Simulation summary

Crystal & Space group & Case & Method & Remark & Result \\
\hline
Mn3Fe3Ga2 & Pmmm & - & vdW-DF-C09 & - & density of states within about 0.4 eV of the Fermi level 0.910 states/eV per atom; spin polarisation near the Fermi level 15.58 %; largest spin moment on one atom 2.026 μB \\
In4Ga2PAs5 & C2 & neutral Ga vacancy, 36-atom cell, from the pure elements & DFT-PBEsol & doubtful & formation energy 3.22 eV \\
SrIr2CuGa4 & R-3m & - & DFT-PBEsol & - & elastic constant C33 102.1 GPa; elastic constant C44 32.43 GPa; Poisson's ratio (Hill average) 0.356; longitudinal speed of sound in a polycrystal 3.651 km/s; transverse speed of sound in a polycrystal 1.727 km/s; elastic Debye temperature 222.6 K \\
Cs2NiBrCl5 & I4mm & I substituting for Cl (site 1 of 2), 20% I & DFT-PBEsol & doubtful: two programs disagree under PBEsol & median energy of the optical transitions 2.466 eV \\
SrPd4Bi2 & - & film with its surfaces parallel to the (001) planes, thickness: approx. 11 Å, indexing: ordered cell, substitution: As for outermost Bi & DFT-r2SCAN & - & density of states within about 0.2 eV of the Fermi level 0.573 states/eV per atom \\
Al5N3As2 & C2 & - & DFT-PBEsol & - & formation energy -0.82 eV/atom \\
MgPt6Bi & P4/mmm & neutral vacancy on the Mg sublattice, periodic cell with 32 atoms & r²SCAN+D3(BJ) & - & density of states within about 0.4 eV of the Fermi level 0.555 states/eV per atom \\
Ca3Ga2Ge2 (010) & Immm & slab thickness = 11.1 Å & DFT (LDA) & doubtful: it includes the strain energy of another functional's geometry & surface energy 1.11 J/m2 \\
PoSbBr & P3m1 & - & DFT (LDA) & - & lowest optical phonon at the zone centre (negative if imaginary) 75.28 cm⁻¹ \\
LaYIn6 & P-6m2 & neutral In vacancy (site 1 of 2), 24-atom cell, from the pure elements & DFT-PBEsol & - & formation energy 1.25 eV \\
Ga2Al2P3As & Pm & neutral vacancy on the As sublattice, periodic cell with 32 atoms & PBEsol+D3(BJ) & doubtful: the moment doesn't fit the electron count, so bands are partly filled on this k-mesh & net spin moment of the cell 0.687 μB; largest spin moment on one atom 0.089 μB \\
ZrTiSe3Te & P3m1 & Nb-on-Ti substitution, 1-in-4 replacement & r²SCAN+D3(BJ) & - & density of states within about 0.4 eV of the Fermi level 0.353 states/eV per atom \\
Mg4Zn3O7 & R-3m & Au-on-Zn substitution (site 2 of 2), doped with 16.7% gold & DFT-PBEsol & doubtful: the cells may differ in a second way, such as a distortion that only some of them made, so their differences needn't come from the stated change & change in volume per atom 3.400 % \\
Hf3Ti2In & - & film with its surfaces parallel to the (010) planes, ~13 Å thick ({110} of the parent tetragonal lattice), outermost Ti replaced by Zr & DFT-r2SCAN & - & net magnetic moment 0.15 μB/atom \\
SrIrZnO5 & C2/c & Ga substituting for Zn, 1 in 4 & BEEF-vdW & doubtful: it includes the strain energy of another functional's geometry & substitution energy -1.77 eV \\
Ca2NiZn7 & C222 & - & DFT (LDA) & doubtful & density of states within about 0.4 eV of the Fermi level 0.457 states/eV per atom \\
ScCoPdZn & F-43m & Pt-on-Pd substitution, 1-in-8 replacement & r²SCAN+rVV10 & - & density of states within about 0.4 eV of the Fermi level 0.452 states/eV per atom \\
Co3Pd3Ni & R3m & (11-20) surface, 5.2 Å film & DFT-r2SCAN & - & work function 4.51 eV \\
TiSnPtS6 & Cm & neutral native Pt interstitial, 27-site supercell, all Δμ = 0 relative to the elemental phases & rVV10 & - & formation energy 0.94 eV \\
Ra2ScSbO6 & Fm-3m & - & DFT (LDA) & doubtful: it includes the strain energy of another functional's geometry & formation energy -3.03 eV/atom \\
Mo4S2TeSe5 & Pm & - & DFT-HSE06 & - & mean electron effective mass 0.71 m_e \\
Sc4Ru2PdGa (11-20) & R-3m & slab thickness = 6.8 Å & DFT-HSE06 & doubtful: it includes the strain energy of another functional's geometry & surface energy 1.67 J/m2 \\
ScZrRh2 (110) & Fm-3m & slab thickness = 9.1 Å & HSEsol & - & work function 4.18 eV \\
Ba2YO3F & P4/nmm & (100) surface, 10.8 Å film & BLYP & - & ionization energy 2.88 eV \\
Tc2P3 & C2/m & - & rVV10 & - & density of states within about 0.2 eV of the Fermi level 0.298 states/eV per atom \\
MoRu3Si2 & - & film with its surfaces parallel to the (110) planes, thickness ≈ 8 Å, indices referred to the ordered cell & rev-vdW-DF2 & - & density of states within about 0.2 eV of the Fermi level 0.557 states/eV per atom \\
Mg14InBi & P-6m2 & neutral He interstitial, 48-atom cell & DFT-r2SCAN & - & density of states within about 0.4 eV of the Fermi level 0.376 states/eV per atom \\
ReSeTe & P-1 & nanosheet, 1-layer-thick film & HSE06+D3 & - & cleavage energy 0.31 J/m2 \\
YAu2In & - & film with its surfaces parallel to the (110) planes, t ≈ 7 Å, outermost Au atoms replaced with Cu & DFT-PBEsol & - & work function 3.74 eV \\
CrPdP & P-62m & (10-10) surface, 21.9 Å film & DFT-PBEsol & - & work function 4.36 eV \\
Mg5PdIn & P4/mmm & Hg-on-In substitution, 1-in-4 replacement & DFT-PBEsol & - & substitution energy -0.29 eV \\
delafossite CuInO2 & R-3m & Lu substituting for In, 1 in 7 & DFT-HSE06 & doubtful: it includes the strain energy of another functional's geometry & substitution energy -4.92 eV \\